Calculated properties

We ran ωB97M-V//ωB97X-D3(BJ) on the gas-phase dissociative ionization e⁻ + MePO3H2 → CH3P(O)OH + OH⁺ + 2 e⁻ (parent molecule: methylphosphonic acid) (remark: not checked against measurements) and found that its 0 K thermochemical threshold energy is 18.10 eV.
When the gas-phase dissociative electron attachment e⁻ + (CH2SiCl2)2 → C2H3Cl4Si2 (SMILES Cl[Si]1(Cl)[CH][Si](Cl)(Cl)C1) + H⁻ (parent molecule: 1,1,3,3-tetrachloro-1,3-disilacyclobutane) is calculated with PBE0-D3(BJ)//ωB97X-D3(BJ) (remark: not checked against measurements), the 0 K thermochemical threshold energy is 3.52 eV.
We ran ωB97M-V//ωB97X-D3(BJ) on the gas-phase dissociative electron attachment e⁻ + Te(iPr) → Te + iPr⁻ (remark: not checked against measurements; a structure keeps a stray imaginary mode) and found that its 0 K thermochemical threshold energy is 2.35 eV.
We ran ωB97M-V//ωB97X-D3(BJ) on the gas-phase electron-impact dissociative ionization GeCl₂(OH₂) + e⁻ → Cl⁺ + GeCl(OH₂) + 2e⁻ (remark: not checked against measurements) and found that its 0 K thermochemical threshold energy is 17.19 eV.
We ran B2GP-PLYP-D3(BJ)//ωB97X-D3(BJ) on the gas-phase ion-pair formation e⁻ + n-C3F7I → CF3CF2CFI⁺ + F⁻ + e⁻ (parent molecule: heptafluoro-1-iodopropane) (remark: not checked against measurements) and found that its 0 K thermochemical threshold energy is 9.85 eV.
When electron-impact ion-pair formation from gas-phase AsO(OH)₂ yielding AsO(OH)⁺ and OH⁻ is calculated with ωB97M-V//ωB97X-D3(BJ) (remark: not checked against measurements), the 0 K thermochemical threshold energy is 10.27 eV.
When the gas-phase ion-pair formation e⁻ + MoCp(allyl) → MoCp⁺ + allyl⁻ + e⁻ is calculated with B2GP-PLYP-D3(BJ)//ωB97X-D3(BJ) (remark: not checked against measurements; a ground state's spin is unsure), the 0 K thermochemical threshold energy is 9.08 eV.
We ran B2GP-PLYP-D3(BJ)//ωB97X-D3(BJ) on the gas-phase dissociative ionization e⁻ + TaF5(thf) → TaF5⁺ + THF + 2 e⁻ (thf: tetrahydrofuran) (remark: not checked against measurements) and found that its 0 K thermochemical threshold energy is 14.78 eV.
We ran CCSD(T)//ωB97X-D3(BJ) on the H⁻ + SiH₂I⁺ ion-pair channel of gas-phase SiH₃I under electron impact (remark: not checked against measurements) and found that its 0 K thermochemical threshold energy is 10.70 eV.
When the gas-phase ion-pair formation e⁻ + Et2O → OEt⁻ + C2H5⁺ + e⁻ (parent molecule: diethyl ether) is calculated with r²SCAN-D4//ωB97X-D3(BJ) (remark: not checked against measurements), the 0 K thermochemical threshold energy is 9.97 eV.
When electron-impact ion-pair formation from gas-phase IrF₂(OH) yielding IrF₂⁺ and OH⁻ is calculated with r²SCAN-D4//ωB97X-D3(BJ) (remark: not checked against measurements), the 0 K thermochemical threshold energy is 11.57 eV.
When the gas-phase DEA reaction e⁻ + GeO → Ge + O⁻ is calculated with B2GP-PLYP-D3(BJ)//ωB97X-D3(BJ) (remark: not checked against measurements; an atom's spin-orbit lowering may be too small), the 0 K thermochemical threshold energy is 5.42 eV.
When the gas-phase dissociative ionization e⁻ + GaMe(OSiMe3) → GaMe + OSiMe3⁺ (rearranged) + 2 e⁻ is calculated with ωB97M-V//ωB97X-D3(BJ) (remark: not checked against measurements), the 0 K thermochemical threshold energy is 8.96 eV.
We ran ωB97M-V//ωB97X-D3(BJ) on the gas-phase ion-pair formation e⁻ + CH2=CHCN → CHCHCN⁺ (rearranged) + H⁻ + e⁻ (parent molecule: acrylonitrile) (remark: not checked against measurements) and found that its 0 K thermochemical threshold energy is 12.92 eV.
When the gas-phase dissociative electron attachment e⁻ + V(O)Me → VMe + O⁻ is calculated with PBE0-D3(BJ)//ωB97X-D3(BJ) (remark: not checked against measurements), the 0 K thermochemical threshold energy is 4.78 eV.
We ran CCSD(T)//ωB97X-D3(BJ) on the gas-phase dissociative ionization e⁻ + Mo(CO)(NO) → Mo(CO)⁺ + NO + 2 e⁻ (remark: not checked against measurements; a large triples correction; a ground state's spin is unsure; spin-contaminated) and found that its 0 K thermochemical threshold energy is 9.34 eV.
When the gas-phase dissociative electron attachment e⁻ + HCOF → FCO⁻ (much stretched) + H is calculated with r²SCAN-D4//ωB97X-D3(BJ) (remark: not checked against measurements), the 0 K thermochemical threshold energy is 2.02 eV.
We ran B2GP-PLYP-D3(BJ)//ωB97X-D3(BJ) on the gas-phase EI fragmentation SF₅Cl + e⁻ → [SF₅]⁺ + Cl + 2e⁻ (remark: not checked against measurements) and found that its 0 K thermochemical threshold energy is 12.04 eV.
We ran ωB97M-V//ωB97X-D3(BJ) on the gas-phase dissociative electron attachment e⁻ + Al(vinyl)Cl → AlCl + C2H3⁻ (remark: not checked against measurements) and found that its 0 K thermochemical threshold energy is 0.94 eV.
We ran ωB97M-V//ωB97X-D3(BJ) on the gas-phase ion-pair formation e⁻ + SnMe3(GeH3) → SnMe2(GeH3)⁺ + CH3⁻ + e⁻ (remark: not checked against measurements) and found that its 0 K thermochemical threshold energy is 9.27 eV.
We ran ωB97M-V//ωB97X-D3(BJ) on the gas-phase ion-pair formation e⁻ + Ru(acac)3 → Ru(acac)2⁺ + acac⁻ + e⁻ (acac: acetylacetonato) (remark: not checked against measurements) and found that its 0 K thermochemical threshold energy is 7.03 eV.
We ran PBE0-D3(BJ)//ωB97X-D3(BJ) on the gas-phase dissociative electron attachment e⁻ + SiCl2Br2 → SiClBr2 + Cl⁻ (remark: not checked against measurements) and found that its 0 K thermochemical threshold energy is 0.91 eV.
When the gas-phase ion-pair formation e⁻ + AlMe(NH2) → AlMe⁺ + NH2⁻ + e⁻ is calculated with B2GP-PLYP-D3(BJ)//ωB97X-D3(BJ) (remark: not checked against measurements), the 0 K thermochemical threshold energy is 10.03 eV.
When the gas-phase reaction of Rh(PF₃) with a free electron to produce Rh and the PF₃⁻ anion is calculated with PBE0-D3(BJ)//ωB97X-D3(BJ) (remark: not checked against measurements; a ground state's spin is unsure; an atom's spin-orbit lowering may be too small), the 0 K thermochemical threshold energy is 2.37 eV.
We ran B2GP-PLYP-D3(BJ)//ωB97X-D3(BJ) on the gas-phase dissociative ionization e⁻ + SbMe2(SMe) → SbMe2⁺ + SMe + 2 e⁻ (remark: not checked against measurements) and found that its 0 K thermochemical threshold energy is 10.01 eV.
When the gas-phase dissociative electron attachment e⁻ + Zr(NH2)2(NMe2)2 → Zr(NH2)2(NMe2) + NMe2⁻ is calculated with ωB97M-V//ωB97X-D3(BJ) (remark: not checked against measurements), the 0 K thermochemical threshold energy is 3.26 eV.
We ran CCSD(T)//ωB97X-D3(BJ) on the gas-phase EI fragmentation SiBr₂ + e⁻ → [SiBr]⁺ + Br + 2e⁻ (remark: not checked against measurements) and found that its 0 K thermochemical threshold energy is 10.89 eV.
We ran ωB97M-V//ωB97X-D3(BJ) on the gas-phase dissociative electron attachment e⁻ + CH2FCF2 → C2HF3 + H⁻ (parent molecule: 1,1,2-trifluoroethyl radical) (remark: not checked against measurements) and found that its 0 K thermochemical threshold energy is 1.04 eV.
When the gas-phase electron-impact dissociative ionization TeOF₂ + e⁻ → F⁺ + TeOF + 2e⁻ is calculated with ωB97M-V//ωB97X-D3(BJ) (remark: not checked against measurements), the 0 K thermochemical threshold energy is 21.50 eV.
We ran PBE0-D3(BJ)//ωB97X-D3(BJ) on the gas-phase dissociative electron attachment e⁻ + AlEtCl2 → AlEtCl⁻ + Cl (remark: not checked against measurements) and found that its 0 K thermochemical threshold energy is 3.53 eV.
We ran r²SCAN-D4//ωB97X-D3(BJ) on the dissociative attachment process e + HCN → H⁻ + CN in the gas phase (parent molecule: hydrogen cyanide) (remark: not checked against measurements) and found that its 0 K thermochemical threshold energy is 4.63 eV.
When the gas-phase EI fragmentation IrO₂I + e⁻ → [IrOI]⁺ + O + 2e⁻ is calculated with r²SCAN-D4//ωB97X-D3(BJ) (remark: not checked against measurements; a ground state's spin is unsure), the 0 K thermochemical threshold energy is 14.59 eV.